defect chalcopyrite zinc aluminum selenide, zinc monovacancy by r2SCAN with HSE06 band edges => no-phonon line energy for electron trapping by the defect in charge state -1 1.81 eV, reorganization energy for electron capture by the q = -1 defect 0.37 eV, mean phonon energy Eph for capture of an electron by the -1 charge state 35 meV, lower bound on the electron–phonon coupling strength (Huang–Rhys S) for electron capture at defect charge -1 10.7, classical CC-diagram barrier to nonradiative electron trapping by a defect of charge -1 1.40 eV, emission peak energy for radiative electron capture in charge state -1 1.44 eV